Task: estimate the r2SCAN result for Y3Mn2N6 (I4/mmm).
Answer: field gradient Vzz (Mn) 6.48 ×10²¹ V/m², field gradient's asymmetry (Mn) 0.00, quadrupole coupling size (Mn) 51.7 MHz and highest NQR line (Mn) 15.5 MHz

Q: What does r2SCAN+U give for triclinic CuCd2(PO4)2 (P-1, triclinic)?
A: The field gradient Vzz (Cu) is -10.4 ×10²¹ V/m², the field gradient's asymmetry (Cu) is 0.09, the quadrupole coupling size (Cu) is 55.1 MHz, the highest NQR line (Cu) is 27.6 MHz, the field gradient Vzz (Cd) is 6.51 ×10²¹ V/m² and the field gradient's asymmetry (Cd) is 0.85.